{"formula": "a-Al₂O₃ (7.2 OH/nm²)", "case": "reaction ZnEt2 → ZnEt* + Et* (ZnEt2 = diethylzinc), 1.11 nm² cell", "xc": "r2SCAN+rVV10", "remark": "one patch of a glass that a learned potential made; other bonds change too; the slab has a lower form", "Bader charge of the reacting Al atom at the transition state [e]": 2.55, "Bader charge of the reacting O atom at the transition state [e]": -1.46, "Bader charge of the reacting Zn atom at the transition state [e]": 1.05, "Bader charge of the reacting C atom at the transition state [e]": -0.56}